Calculated properties

## MgCdZn2S4 (space group I-42m), +2.25% biaxial strain in the (001) plane
PBEsol results
mean electron effective mass: 0.18 electron masses

## Y6C2N (space group C2/m)
PET-OMat-S (machine-learned potential) results
formation energy: -0.6 eV per atom

## FeCo5Mg2 (space group I4/mmm)
PBEsol results
volume: 12 Å³ per atom

## C3H3N7O3 (space group P-1), +1.6% biaxial strain in the (100) plane, other dimensions held
HSE06+D3 results
calculated smallest direct gap: 4.479 eV
hole mass (harmonic mean over directions): 4.655 m_e
energy relative to the unstrained cell: -0.207 meV/atom
mean in-plane stress, positive in tension: 0.388 GPa

## Hf4NiPd7Sn4 (space group P-43m)
MGGAC results
calculated band gap: 0.0 eV

## In3GaTe4 (space group P3m1)
PET-OMat-S+D3(BJ) (machine-learned potential) results
lowest optical phonon at the zone centre (negative if imaginary): 19.10 cm⁻¹

## Nb11Mo (space group Immm)
SOGGA11 results
remark: doubtful: it relaxed to a cell whose proportions differ from the given one's by over 8%
volume: 18 Å³ per atom

## KPF6 (space group R-3), +3.6% shear strain between [0001] and [11-20]
r2SCAN results
remark: doubtful: the cell may not be fully relaxed
hole mass (harmonic mean over directions): 6.081 m_e